Compound & Space group & System & Theory & Remark & Result \\
\hline
RbCa2Cl5 & No. 71 & at 3 GPa & ωB97X & - & calculated smallest valence-to-conduction band gap at the same k-point 11.42 eV \\
La2VNiO6 & R-3 & - & r2SCAN & not the ground state & C11 287.2 GPa; C12 152.9 GPa; C13 119.4 GPa; C33 284.6 GPa; C44 -10.47 GPa; largest single-site spin moment (m_max) 1.640 μB \\